formula & system & method & remark & result \\
\hline
monoclinic gallium oxide & S_O, charge +2, on the O site with 3 Ga at 1.84 to 1.94 Å, atom: O with 1 S at 1.69 Å and 2 Ga at 1.95 to 2.19 Å, 1.7 Å from the defect & HSE06 ΔSCF on r2SCAN geometries & such values missed their lab check & core-level O 1s binding-energy shift (relative to the same site in the perfect crystal) 2.60 eV; core-level O 1s binding-energy shift (relative to the mean over O's sites in the perfect crystal) 2.37 eV \\
amorphous In-Ga-Zn-O (In:Ga:Zn = 3:1:2) & O atom (neighbours Zn at 1.95 Å (which has 4 O), Zn at 2.15 Å (4 O), In at 2.15 Å (5 O), In at 2.26 Å (5 O); 2.6 Å from the defect) at an O vacancy holding one H (charge +1; as H on metal; the missing O was bonded to 1 In and 3 Zn; nearest metals Zn at 2.0 Å, In at 2.1 Å, Zn at 2.4 Å, Zn at 2.5 Å and Zn at 3.4 Å) & LAK ΔSCF on r2SCAN geometries & not checked against measurements; a learned potential made the glass; without the cell's charged background, about 0.2 eV higher per unit of positive charge & core-level O 1s binding-energy shift (relative to its element's mean in the defect-free film) -0.08 eV \\
a-Al₂O₃/a-InGaZn₄O₇ stack & O atom (bonded to 1 H at 0.98 Å and 2 Al at 1.82 to 1.91 Å; bonded to the added H; 1.8 Å into the amorphous Al2O3 from the interface) at an O vacancy with added 2 H (charge +4; 1.6 Å into the amorphous Al2O3 from the interface) in a stack & HSE06 ΔSCF & atoms' shifts narrowly missed their lab check; one small model of the interface; includes a wider rearrangement of the stack; atoms move off their sites; the passivant doesn't stay bonded at the defect; includes this model's interface dipole & core-level O 1s binding-energy shift (relative to the mean line inside the amorphous InGaZn4O7 without the defect) 3.74 eV \\
amorphous In-Ga oxide (In:Ga = 3:1) & O atom (neighbours Ga at 1.86 Å (which has 4 O), In at 2.16 Å (5 O), In at 2.26 Å (6 O); 2.71 Å from the defect) at an O vacancy holding one H (charge -1; as H on metal; the missing O was bonded to 2 In and 2 Ga; nearest metals Ga at 2.0 Å, In at 2.2 Å, In at 2.4 Å, Ga at 2.5 Å and Ga at 3.3 Å) & r2SCAN ΔSCF & not checked against measurements; a learned potential made the glass; it may ionize in a larger cell; metals trap two of the electrons, and in HSE06 such forms are almost never as stable as charge +1; includes a lasting rearrangement of the glass; without the cell's charged background, about 0.2 eV higher per unit of positive charge & core-level O 1s binding-energy shift (relative to its element's mean in the defect-free film) 0.47 eV \\
4H-SiC(0001) slab with one H atom bonded to each top-layer Si atom & O atom (in ClMoO2; bonded to Mo; one of 2 alike) of the adsorbed product of the step Si-H* + MoO2Cl2 → Si-MoO2Cl* + HCl, 1.02 nm⁻² coverage & HSE06 ΔSCF on r2SCAN+rVV10 geometries & not checked against measurements; the product may have lower forms; less sure, as electrons probably drifted into a level that the hole pulls down & core-level O 1s binding-energy shift (relative to O bonded to Mo in gaseous MoO2Cl2) -2.18 eV \\
InGaZnO₄ (amorphous, low density, 4.75 g/cm³) & O atom (neighbours Ga at 1.82 Å (which has 4 O), Zn at 1.88 Å (3 O), In at 2.54 Å (4 O); 3.37 Å from the defect) at an O vacancy (charge 0; the missing O was bonded to 2 In and 1 Ga; nearest metals In at 1.5 Å, Ga at 1.9 Å, Zn at 3.0 Å, In at 3.1 Å and Ga at 3.4 Å) & r2SCAN ΔSCF & not checked against measurements; a learned potential made the glass; includes a lasting rearrangement of the glass & core-level O 1s binding-energy shift (relative to its element's mean in the defect-free film) -0.52 eV \\
clean (001)-oriented C54 TiSi₂ surface & O atom (bonded to H and O, and to Ti of the surface) of intact adsorbed H2O2, 0.64 nm⁻² coverage & PBEsol ΔSCF on r2SCAN+rVV10 geometries & not checked against measurements; the thin slab distorts; the surface is metastable, as it has a lower form; at best metastable, as a reacted form is lower & core-level O 1s binding-energy shift (relative to O bonded to H and O in gaseous H2O2, after adding the adsorbate-free surface's work function) -3.98 eV \\
clean Si-Co-Si trilayer-terminated CoSi₂(111) & O atom (bonded to C, and to Si of the surface; accepting an H bond from O) of intact adsorbed hexafluoroacetylacetone (enol), 0.91 nm⁻² coverage & r2SCAN ΔSCF on r2SCAN+rVV10 geometries & not checked against measurements & core-level O 1s binding-energy shift (relative to O bonded to C in gaseous Hhfac, after adding the adsorbate-free surface's work function) -2.19 eV; initial-state part of the O 1s shift (relative to O bonded to C in gaseous Hhfac, after adding the adsorbate-free surface's work function) 0.28 eV; final-state (screening) part of the O 1s shift (relative to O bonded to C in gaseous Hhfac, after adding the adsorbate-free surface's work function) -2.47 eV \\